Simulation summary

[r²SCAN+rVV10] ClHOTl₂ (P2₁/m): m*_DOS,h = 4.5 m_0, valence-band effective DOS at 300 K = 2.4e+20 per cm³, ΔE(VB1–VB2) = 0.10 eV
[r²SCAN+rVV10] HAsTeO5 (P21/c): m*_DOS,h = 3.6 m_0, valence-band effective DOS at 300 K = 1.7e+20 per cm³, ΔE(VB1–VB2) = 0.00 eV
[r²SCAN+rVV10] PbTcO4F (C2/m): m*_DOS,h = 2.1 m_0, valence-band effective DOS at 300 K = 7.7e+19 per cm³, ΔE(VB1–VB2) = 0.73 eV
[r2SCAN] F₇HfIn₃ (Cm): m*_DOS,h = 3.8 m_0, valence-band effective DOS at 300 K = 1.9e+20 per cm³, ΔE(VB1–VB2) = 0.29 eV
[r²SCAN+U+rVV10] Br₄ORbW (C2/m): m*_DOS,h = 5.5 m_0, valence-band effective DOS at 300 K = 3.2e+20 per cm³, E(VB) − E(VB−1) in the spin channel of the valence-band maximum = 0.29 eV
[r²SCAN+rVV10] BrMgS₂Sb (C2/m): m*_DOS,h = 2.8 m_0, valence-band effective DOS at 300 K = 1.2e+20 per cm³, ΔE(VB1–VB2) = 0.07 eV
[r²SCAN+rVV10] GdPS₂Se₂ (P1̄): m*_DOS,h = 3.1 m_0, valence-band effective DOS at 300 K = 1.3e+20 per cm³, E(VB) − E(VB−1) in the spin channel of the valence-band maximum = 0.08 eV
[r²SCAN+rVV10] LiMnP₂S₆ (C2/c): m*_DOS,h = 4.8 m_0, valence-band effective DOS at 300 K = 2.6e+20 per cm³, E(VB) − E(VB−1) in the spin channel of the valence-band maximum = 0.00 eV
[r²SCAN+rVV10] C₂₂H₂₄O₁₆Sm₂ (P1̄): m*_DOS,h = 9.2 m_0, valence-band effective DOS at 300 K = 7e+20 per cm³, ΔE(VB1–VB2) = 0.01 eV
[r²SCAN+rVV10] AgGaI₄O₁₂ (P1̄): m*_DOS,h = 8.6 m_0, valence-band effective DOS at 300 K = 6.3e+20 per cm³, ΔE(VB1–VB2) = 0.03 eV
[r²SCAN+rVV10] Nb₂SiTe₄ (P2₁/c): m*_DOS,h = 1.5 m_0, valence-band effective DOS at 300 K = 4.8e+19 per cm³, ΔE(VB1–VB2) = 0.12 eV
[r²SCAN+rVV10] Bi₂S₃ (bismuth sulfide) (C2/m): m*_DOS,h = 3.3 m_0, valence-band effective DOS at 300 K = 1.5e+20 per cm³, ΔE(VB1–VB2) = 0.06 eV
[r²SCAN+rVV10] C7H4O3Pb (P21/c): m*_DOS,h = 4.7 m_0, valence-band effective DOS at 300 K = 2.5e+20 per cm³, ΔE(VB1–VB2) = 0.00 eV
[r²SCAN+rVV10] S₂Se₂SnZr (Pmn2₁): m*_DOS,h = 2.4 m_0, valence-band effective DOS at 300 K = 9.1e+19 per cm³, ΔE(VB1–VB2) = 0.00 eV
[r²SCAN+rVV10] AgTaS3 (P21/m): m*_DOS,h = 0.90 m_0, valence-band effective DOS at 300 K = 2.1e+19 per cm³, ΔE(VB1–VB2) = 0.35 eV
[r²SCAN+U+rVV10] AuTiF6 (C2/m): m*_DOS,h = 14 m_0, valence-band effective DOS at 300 K = 1.4e+21 per cm³, E(VB) − E(VB−1) in the spin channel of the valence-band maximum = 0.53 eV
[r²SCAN+rVV10] BaC2S2O6F6 (C2/c): m*_DOS,h = 14 m_0, valence-band effective DOS at 300 K = 1.3e+21 per cm³, ΔE(VB1–VB2) = 0.04 eV
[r²SCAN+rVV10] Ra(H2S)(SH)2 (Pmc21): m*_DOS,h = 3.8 m_0, valence-band effective DOS at 300 K = 1.8e+20 per cm³, ΔE(VB1–VB2) = 0.00 eV
[r²SCAN+rVV10] PdSO₃ (palladium sulfite) (C2/m): m*_DOS,h = 6.2 m_0, valence-band effective DOS at 300 K = 3.9e+20 per cm³, ΔE(VB1–VB2) = 0.64 eV
[r²SCAN+U+rVV10] Cl₆CrMn (C2): m*_DOS,h = 6.2 m_0, valence-band effective DOS at 300 K = 3.9e+20 per cm³, E(VB) − E(VB−1) in the spin channel of the valence-band maximum = 0.43 eV
[r²SCAN+rVV10] InOF (indium oxyfluoride) (Pmmn): m*_DOS,h = 12 m_0, valence-band effective DOS at 300 K = 9.9e+20 per cm³, ΔE(VB1–VB2) = 0.00 eV
[r²SCAN+rVV10] As₂O₃ (arsenic trioxide) (P2₁): m*_DOS,h = 2.1 m_0, valence-band effective DOS at 300 K = 7.6e+19 per cm³, ΔE(VB1–VB2) = 0.11 eV
[r²SCAN+U+rVV10] AuCoF₆ (P1̄): m*_DOS,h = 9.8 m_0, valence-band effective DOS at 300 K = 7.8e+20 per cm³, E(VB) − E(VB−1) in the spin channel of the valence-band maximum = 0.28 eV
[r²SCAN+rVV10] Zn3(AsO4)2·8H2O (C2/m): m*_DOS,h = 8.1 m_0, valence-band effective DOS at 300 K = 5.8e+20 per cm³, ΔE(VB1–VB2) = 0.08 eV